First-principles data

* wurtzite-type GaN with Sc substituting 16.7% of the cations in c-axis-oriented columns, Ga₄₀Sc₈N₄₈ supercell, zero stress: LDA (remark: not checked against measurements) thickness-extensional coupling factor squared, k_t² 4.4 %
* Ca-Ti co-doped wurtzite GaN with 25% Ca and 25% Ti on the cation sites, cell and ions relaxed to zero stress, single Ga₂₄Ca₁₂Ti₁₂N₄₈ SQS cell: HSE06 (remark: not checked against measurements) thickness-extensional coupling factor squared, k_t² 7.4 %
* wurtzite-type AlN with scandium on 16.7% of the cation sites, filling adjoining basal planes sequentially, Al₄₀Sc₈N₄₈ supercell, zero stress: LDA (remark: the same calculation in r2SCAN+rVV10 missed its lab check) thickness-extensional coupling factor squared, k_t² 9.4 %
* wurtzite GaN with La on 8.33% of the cation sites, stress-free, one quasi-random Ga44La4N48 cell: HSE06 (remark: not checked against measurements) thickness-extensional coupling factor squared, k_t² 2.2 %
* wurtzite AlN with Ca on 8.33% of the cation sites and Zr on 8.33% of the cation sites, (0001) film at +2% biaxial strain, one quasi-random Al40Ca4Zr4N48 cell: r2SCAN+rVV10 (remark: this method missed its lab check) thickness-extensional coupling factor squared, k_t² 16.1 %
* wurtzite GaN containing 16.7 at.% indium relative to total cations, (0001) film, ε_xx = ε_yy = -3%, single SQS cell (Ga₄₀In₈N₄₈): PBEsol (remark: not checked against measurements) thickness-extensional coupling factor squared, k_t² 0.6 %
* wurtzite Ga₀.₇₅Sc₀.₂₅N containing 4.17 at.% yttrium relative to total cations, cell and ions relaxed to zero stress, single Ga₃₄Sc₁₂Y₂N₄₈ SQS cell: PBEsol (remark: not checked against measurements) thickness-extensional coupling factor squared, k_t² 9.1 %
* wurtzite ZnO with uncompensated vacancies on 2.08% of the O sites, stress-free, Zn48O47 cell: r2SCAN (remark: not checked against measurements) thickness-extensional coupling factor squared, k_t² 7.1 %
* wurtzite AlN containing 8.33 at.% indium relative to total cations, (0001) film, ε_xx = ε_yy = -3%, single SQS cell (Al₄₄In₄N₄₈): r2SCAN (remark: the same calculation in r2SCAN+rVV10 missed its lab check) thickness-extensional coupling factor squared, k_t² 2.3 %
* Ca-Nb co-doped wurtzite GaN with 33.3% Ca and 16.7% Nb on the cation sites, cell and ions relaxed to zero stress, single Ga₂₄Ca₁₆Nb₈N₄₈ SQS cell: r2SCAN+rVV10 (remark: not checked against measurements; functionals disagree widely) thickness-extensional coupling factor squared, k_t² 10.6 %
* wurtzite Al₀.₇₅Sc₀.₂₅N with Be on 2.08% of the cation sites and O on 2.08% of the anion sites, cell and ions relaxed to zero stress, single Al₃₅Sc₁₂BeN₄₇O SQS cell: LDA (remark: the same calculation in r2SCAN+rVV10 missed its lab check) thickness-extensional coupling factor squared, k_t² 20.3 %
* wurtzite ZnO with Cd on 41.7% of the cation sites, stress-free, one quasi-random Zn28Cd20O48 cell: r2SCAN+rVV10 (remark: not checked against measurements; the gap is narrow, which makes responses unsure) thickness-extensional coupling factor squared, k_t² 11.9 %
* Li-Hf co-doped wurtzite GaN with 12.5% Li and 25% Hf on the cation sites, cell and ions relaxed to zero stress, single Ga₃₀Hf₁₂Li₆N₄₈ SQS cell: HSE06 (remark: not checked against measurements) thickness-extensional coupling factor squared, k_t² 23.8 %
* wurtzite AlN containing 37.5 at.% scandium relative to total cations, cell and ions relaxed to zero stress, single Al₃₀Sc₁₈N₄₈ SQS cell: r2SCAN+rVV10 (remark: this method missed its lab check) thickness-extensional coupling factor squared, k_t² 23.2 %
* phosphorus-substituted Al₀.₆₇Sc₀.₃₃N in the wurtzite structure at an anion-site concentration of 2.08%, cell and ions relaxed to zero stress, single Al₃₂Sc₁₆PN₄₇ SQS cell: PBEsol (remark: the same calculation in r2SCAN+rVV10 missed its lab check) thickness-extensional coupling factor squared, k_t² 21.7 %
* Mg-Si co-doped wurtzite GaN with 8.33% Mg and 8.33% Si on the cation sites, (0001) film, ε_xx = ε_yy = -2%, single SQS cell (Ga₄₀Mg₄Si₄N₄₈): LDA (remark: not checked against measurements) thickness-extensional coupling factor squared, k_t² 0.9 %
* wurtzite GaN containing 33.3 at.% indium relative to total cations, (0001) film, ε_xx = ε_yy = -3%, single SQS cell (Ga₃₂In₁₆N₄₈): PBEsol (remark: not checked against measurements) thickness-extensional coupling factor squared, k_t² 0.8 %
* Na-Al co-doped wurtzite ZnO with 4.17% Na and 4.17% Al on the cation sites, cell and ions relaxed to zero stress, single Zn₄₄Na₂Al₂O₄₈ SQS cell: LDA (remark: not checked against measurements) thickness-extensional coupling factor squared, k_t² 7.8 %
* Li-V co-doped wurtzite AlN with 8.33% Li and 8.33% V on the cation sites, cell and ions relaxed to zero stress, single Al₄₀Li₄V₄N₄₈ SQS cell: HSE06 (remark: the same calculation in r2SCAN+rVV10 missed its lab check; only r2SCAN+rVV10 found the lowest electronic state) thickness-extensional coupling factor squared, k_t² 3.8 %
* wurtzite AlN with Yb on 33.3% of the cation sites, stress-free, one quasi-random Al32Yb16N48 cell: r2SCAN+rVV10 (remark: this method missed its lab check) thickness-extensional coupling factor squared, k_t² 16.0 %
* wurtzite Al₀.₇₅Sc₀.₂₅N containing 8.33 at.% boron relative to total cations, cell and ions relaxed to zero stress, single Al₃₂Sc₁₂B₄N₄₈ SQS cell: PBEsol (remark: the same calculation in r2SCAN+rVV10 missed its lab check) thickness-extensional coupling factor squared, k_t² 18.2 %
* sulfur-substituted ZnO in the wurtzite structure at an anion-site concentration of 2.08%, Zn₄₈O₄₇S supercell, zero stress: HSE06 (remark: not checked against measurements) thickness-extensional coupling factor squared, k_t² 6.9 %
* wurtzite GaN containing 8.33 at.% scandium relative to total cations, (0001) film, ε_xx = ε_yy = 0%, single SQS cell (Ga₄₄Sc₄N₄₈): r2SCAN (remark: not checked against measurements) thickness-extensional coupling factor squared, k_t² 2.4 %
* wurtzite AlN containing 8.33 at.% erbium relative to total cations, cell and ions relaxed to zero stress, single Al₄₄Er₄N₄₈ SQS cell: HSE06 (remark: the same calculation in r2SCAN+rVV10 missed its lab check) thickness-extensional coupling factor squared, k_t² 9.2 %
* Zn-Ti co-doped wurtzite AlN with 8.33% Zn and 8.33% Ti on the cation sites, (0001) film, ε_xx = ε_yy = -2%, single SQS cell (Al₄₀Zn₄Ti₄N₄₈): r2SCAN+rVV10 (remark: this method missed its lab check) thickness-extensional coupling factor squared, k_t² 4.3 %
* Ca-Ti co-doped wurtzite AlN with 8.33% Ca and 8.33% Ti on the cation sites, cell and ions relaxed to zero stress, single Al₄₀Ca₄Ti₄N₄₈ SQS cell: PBEsol (remark: the same calculation in r2SCAN+rVV10 missed its lab check) thickness-extensional coupling factor squared, k_t² 9.8 %
* Ga-Gd co-doped wurtzite AlN with 12.5% Ga and 12.5% Gd on the cation sites, cell and ions relaxed to zero stress, single Al₃₆Ga₆Gd₆N₄₈ SQS cell: PBEsol (remark: the same calculation in r2SCAN+rVV10 missed its lab check) thickness-extensional coupling factor squared, k_t² 7.7 %
* wurtzite GaN with Sc on 41.7% of the cation sites, (0001) film at 0% biaxial strain, one quasi-random Ga28Sc20N48 cell: r2SCAN (remark: not checked against measurements) thickness-extensional coupling factor squared, k_t² 12.1 %
* wurtzite GaN with In on 8.33% of the cation sites, (0001) film at -1% biaxial strain, one quasi-random Ga44In4N48 cell: LDA (remark: not checked against measurements) thickness-extensional coupling factor squared, k_t² 1.4 %
* Ca-Si co-doped wurtzite AlN with 8.33% Ca and 8.33% Si on the cation sites, (0001) film, ε_xx = ε_yy = -3%, single SQS cell (Al₄₀Ca₄Si₄N₄₈): r2SCAN+rVV10 (remark: this method missed its lab check) thickness-extensional coupling factor squared, k_t² 2.6 %
* wurtzite ZnO containing 50 at.% magnesium relative to total cations, (0001) film, ε_xx = ε_yy = +1%, single SQS cell (Zn₂₄Mg₂₄O₄₈): r2SCAN (remark: not checked against measurements) thickness-extensional coupling factor squared, k_t² 20.1 %
* Ca-Sn co-doped wurtzite AlN with 8.33% Ca and 8.33% Sn on the cation sites, cell and ions relaxed to zero stress, single Al₄₀Ca₄Sn₄N₄₈ SQS cell: HSE06 (remark: the same calculation in r2SCAN+rVV10 missed its lab check) thickness-extensional coupling factor squared, k_t² 7.4 %